## Ga dangling bond (backed by three As) with added H near the interface of HfO2 on GaAs(110), d = 0.9 Å into GaAs, measured from interface 1 (HfO2 on the upper (110) face of GaAs)
DFT-r2SCAN results
remark: one site in one model; one charge is only metastable; a lower structure may be missing; the same calculation in HSE06 missed its lab check
transition level above valence band of GaAs (0/-2): 1.08 eV

## Ga dangling bond (backed by two As and one O) with Mg in place of the Ga near the interface of Al2O3 on Ga-terminated GaAs(001), interface 1 (cation-terminated upper (001) face of GaAs under Al2O3), 0.7 Å into GaAs
HISS results
remark: one site in one model; a metastable level in HSE06; the defect moves or rebonds away from this site; the same calculation in HSE06 missed its lab check
transition level above valence band of GaAs (+2/+1): 0.43 eV